Simulation summary

We ran GGA-PBEsol on CsGaCdCl6 in P312 and found that its Voigt–Reuss–Hill shear modulus is 6.61 GPa, its VRH Young's modulus is 17.72 GPa, its elastic stiffness constant C11 is 34.14 GPa, its elastic stiffness constant C12 is 18.36 GPa and its elastic stiffness constant C13 is 11.99 GPa.
When Mg3In2O6 in R3m is calculated with GGA-PBEsol, the Voigt–Reuss–Hill shear modulus is 47.11 GPa, the VRH Young's modulus is 126.0 GPa, the elastic stiffness constant C11 is 207.8 GPa, the elastic stiffness constant C12 is 130.4 GPa and the elastic stiffness constant C13 is 78.74 GPa.
When CrFeCo4Al2 in R-3m is calculated with SevenNet-0 (machine-learned potential), the Voigt–Reuss–Hill shear modulus is 50.06 GPa, the VRH Young's modulus is 137.6 GPa, the elastic stiffness constant C11 is 269.6 GPa, the elastic stiffness constant C12 is 161.7 GPa, the elastic stiffness constant C13 is 123.1 GPa and the elastic stiffness constant C33 is 293.5 GPa.
We ran PET-OMat-S (machine-learned potential) on MgCd2HgSTe3 in Pm and found that its Voigt–Reuss–Hill shear modulus is 13.22 GPa, its VRH Young's modulus is 35.35 GPa, its ν (Hill average) is 0.337, its longitudinal sound velocity vl (polycrystalline) is 3.158 km s⁻¹, its speed of sound (shear waves, polycrystal) is 1.565 km s⁻¹ and its Debye characteristic temperature from elastic data is 162.6 K.